First-principles data

monoclinic hafnium oxide, B substituting for Hf (BHf), q = -1, off-site relaxation to a geometry resembling B_i + neighboring vacancy by r²SCAN => boron–oxygen separation for the 6th to 7th nearest O atoms in the combined coordination environment of B and its original site 3.26 Å, k_stretch(B–O) for the 6th–7th closest O to B among those adjacent to it or to its initial site -0.7 eV/Å²